Calculated properties

We ran PET-OMAD-S (machine-learned potential) on HfNbAs (P4/nmm) (remark: doubtful: the cell is unstable against strain in DFT) and found that its elastic constant C44 is 53.19 GPa and its Poisson's ratio (Hill average) is 0.384.

When Ti2Rh2CoNi3 (Fmmm) is calculated with DFT (LDA) (remark: doubtful: it includes the strain energy of another functional's geometry), the energy of formation is -0.5 eV per atom.

We ran HSEsol on MoMnFeAl (P4mm) (+3.6% biaxial strain in the (100) plane, other dimensions held) and found that its density of states within about 0.2 eV of the Fermi level is 0.209 states/eV per atom, its mean Fermi velocity is 3.742 10⁵ m/s, its energy relative to the unstrained cell is 53.46 meV/atom and its mean in-plane stress, positive in tension is 18.04 GPa.

When RbLiZnS$_2$ (C2/c) is calculated with DFT-r2SCAN, the volume is 22 Å³ per atom.

We ran DFT-PBEsol on V$_2$WSi$_6$ (C222) and found that its density of states within about 0.2 eV of the Fermi level is 0.476 states/eV per atom, its shear modulus (Hill average) is 162.2 GPa, its Young's modulus (Hill average) is 384.4 GPa, its Poisson's ratio (Hill average) is 0.185, its longitudinal speed of sound in a polycrystal is 7.993 km/s and its transverse speed of sound in a polycrystal is 4.970 km/s.

We ran PET-MAD-S 1.6 (machine-learned potential) on HgTl$_2$ClF (I$\bar{4}$m2) and found that its volume is 30 Å³ per atom.

When SrAg$_2$PbCl$_6$ (R$\bar{3}$) (-0.75% uniaxial strain along [1-100]) is calculated with MN12-SX (remark: doubtful: the k-points may have missed a band edge, or a crossing of bands), the calculated band gap is 4.6 eV.

When InAg (P6$_3$/mmc) is calculated with r2SCAN+rVV10, the volume is 22 Å³ per atom.

When NaFeO$_6$Cl (P312) is calculated with PBEsol+SOC, the largest spin moment on one atom is 1.609 μB and the largest orbital moment on one atom, in size is 0.006 μB.

We ran r2SCAN+D4 on CsCuSe (Cmcm) (remark: without LO-TO splitting) and found that its top optical phonon is 334 cm⁻¹.

We ran r2SCAN+SOC on Hf2W2CN2 (Imm2) and found that its energy of formation is -0.7 eV per atom.

We ran SOGGA on LiSrAs (P4/nmm) (remark: without LO-TO splitting) and found that its top optical phonon is 399 cm⁻¹.

We ran DFT-r2SCAN on YTiAl (P4/nmm) and found that its resistivity from phonons at 300 K (in the basal plane) is 88.51 μΩ cm, its resistivity from phonons at 300 K (along c) is 96.86 μΩ cm, its electron-phonon coupling constant λ is 0.469 and its electrons' mean free path at 300 K is 2.410 nm.

We ran DFT-HSE06 on Cr$_3$Ru (Immm) and found that its transverse speed of sound in a polycrystal is 4.096 km/s and its elastic Debye temperature is 597.5 K.

When BeCd$_3$O$_4$ (I$\bar{4}$2m) is calculated with DFT-PBEsol, the elastic constant C33 is 146.4 GPa, the elastic constant C44 is 42.95 GPa, the Poisson's ratio (Hill average) is 0.383, the longitudinal speed of sound in a polycrystal is 5.108 km/s, the transverse speed of sound in a polycrystal is 2.228 km/s and the elastic Debye temperature is 318.4 K.

When ZnAlPSe (R3m) (+2.4% biaxial strain in the (0001) plane) is calculated with rSCAN, the calculated smallest direct gap is 2.327 eV.